Simulation summary

With DFT-PBEsol, we obtain for the (001) facet of monoclinic CdGa$_2$GeO$_6$ (space group C2/c, #15) (slab thickness = 10.5 Å) an electron affinity of 5.46 eV.
Calculations on the (001) facet of monoclinic NaSnF$_2$Cl (space group P2$_1$/m, #11) (slab thickness = 7.7 Å) with DFT (r2SCAN) (remark: doubtful: it includes the strain energy of another functional's geometry) yield a surface energy of 0.14 J/m².
Calculations on the (100) surface of YZrAs (space group P4/nmm) (10.2 Å film) with DFT (r2SCAN) yield a work function of 3.59 eV.
Calculations on the (11$\bar{2}$0) facet of rhombohedral Cr$_2$AlC (space group R$\bar{3}$m, #166) (slab thickness = 7.0 Å) with DFT (r2SCAN) yield a density of states within about 0.2 eV of the Fermi level of 0.479 states/eV per atom, a spin polarisation near the Fermi level of 20.75 % and a largest spin moment on one atom of 2.701 μB.
Calculations on Fe6SiGe2 (space group P-62m) with PET-OMat-S (machine-learned potential) yield a formation energy of -0.17 eV per atom.
With hybrid DFT (HSE06), we obtain for triclinic MgBi$_4$O$_8$ (space group P$\bar{1}$, #2) a calculated widest gap near the Fermi level of 1.986 eV and a calculated gap between filled and empty levels of 1.986 eV.
With GAM, we obtain for tetragonal LaYAgZn (space group P4mm, #99) a density of states within about 0.4 eV of the Fermi level of 1.090 states/eV per atom.
With WC, we obtain for the (001) facet of tetragonal Rb (space group I4/mmm, #139) (slab thickness = 16.0 Å) (remark: doubtful) a density of states within about 0.2 eV of the Fermi level of 0.887 states/eV per atom.
With vdW-DF3-opt1, we obtain for the (100) facet of tetragonal Cd$_2$HgS$_2$Te (space group I$\bar{4}$m2, #119) (slab thickness = 10.8 Å) an ionization energy of 5.44 eV.
With PET-OMat-S+D3(BJ) (machine-learned potential), we obtain for orthorhombic CdSiSbAs (space group I2$_1$2$_1$2$_1$, #24) a volume of 26.8 Å³ per atom.
Calculations on the (10$\bar{1}$1) facet of AlB2-type TiB$_2$ (space group P6/mmm, #191) (slab thickness = 8.1 Å) with hybrid DFT (HSE06) yield a work function of 4.60 eV. Experimentally, TiB2 (P6/mmm) has a work function of 4.19 eV.
Calculations on a (11$\bar{2}$0) slab of LiBr (with a thickness of about 8 Å) with hybrid DFT (HSE06) yield a calculated band gap of 6.16 eV.
Calculations on Sb substituting for Zn (next to 1 Se and 3 Te) in Zn2SeTe (space group P3m1) (1 in 18) with hybrid DFT (HSE06) (remark: doubtful: it includes the strain energy of another functional's geometry) yield a substitution energy of 3.69 eV.
With PET-MAD-S 1.6+D3(BJ) (machine-learned potential), we obtain for monoclinic NaH$_2$I (space group P2$_1$/m, #11) (remark: doubtful) a shear modulus (Hill average) of 6.30 GPa, a Young's modulus (Hill average) of 15.69 GPa and a Poisson's ratio (Hill average) of 0.245.
With DFT (r2SCAN), we obtain for the (100) facet of orthorhombic Au$_2$SnBi (space group Pmmn, #59) (slab thickness = 8.8 Å) a mean distance to the nearest neighbour of 2.815 Å, a distance between the film's outermost nuclei of 6.601 Å and a shortest distance between two atoms of 2.759 Å.
Calculations on a sheet of ZrTeS4 (space group C2/m) (5 layers) with r²SCAN+D3(BJ) yield an ionization energy of 5.98 eV.
Calculations on trigonal LiSr$_3$Ru$_2$O$_9$ (space group P$\bar{3}$, #147) with r²SCAN-L yield a density of states within about 0.4 eV of the Fermi level of 0.607 states/eV per atom.
Calculations on Cd2HgZnTe4 (space group Pmm2) with DFT (r2SCAN) yield a lattice constant a of 4.550 Å, a lattice constant b of 9.115 Å and a lattice constant c of 6.464 Å.
Calculations on the (11$\bar{2}$0) facet of trigonal YScCu$_2$Ga$_2$ (space group P$\bar{3}$m1, #164) (slab thickness = 4.2 Å) with PET-MAD-S 1.6 (machine-learned potential) yield a surface energy of 1.58 J/m².
Calculations on the (010) surface of In5P2As2Sb (space group Cm) (8.6 Å film) with DFT (r2SCAN) yield an electron affinity of 3.85 eV.
Calculations on orthorhombic ordered Ga$_{0.25}$Al$_{0.75}$Sb$_{0.5}$As$_{0.5}$ (space group Amm2, #38) with DFT-PBEsol yield a bulk modulus of 61 GPa.
With vdW-DF2, we obtain for Se-site Bi in trigonal NbSn$_4$S$_8$Se$_2$ (space group P$\bar{3}$m1, #164) (1/6 substitution) (remark: doubtful: the cells may differ in a second way, such as a distortion that only some of them made, so their differences needn't come from the stated change) a density of states within about 0.4 eV of the Fermi level of 0.204 states/eV per atom.
With DFT (LDA), we obtain for a neutral interstitial Xe atom in hexagonal Y$_6$RhIn$_2$ (space group P$\bar{6}$2m, #189) (27-atom supercell, referenced to the pure elements) (remark: doubtful: it includes the strain energy of another functional's geometry) a formation energy of 2.63 eV.
With DFT (r2SCAN), we obtain for a neutral F vacancy in KBPO4F (space group Cc) (48-atom cell, from the pure elements) a formation energy of 6.55 eV.